crystal	space group	theory	result
L12 TiPt3	Pm-3m	r2SCAN meta-GGA	mean density of states in a window of roughly ±0.4 eV centred on E_F 0.661 states/eV per atom
Nb₄Si₃GeS₄	I4̄2m, tetragonal	rVV10	mean density of states in a window of roughly ±0.4 eV centred on E_F 0.482 states/eV per atom
ZrTi₂N₃	P4/nmm, tetragonal	mBEEF	mean density of states in a window of roughly ±0.4 eV centred on E_F 0.382 states/eV per atom
Mn₃AgAs	P4̄m2, tetragonal	r2SCAN meta-GGA	mean density of states in a window of roughly ±0.4 eV centred on E_F 0.538 states/eV per atom; highest Γ-point phonon frequency of the simulation cell 276.7 cm⁻¹; max. atomic spin moment m_s 4.240 μB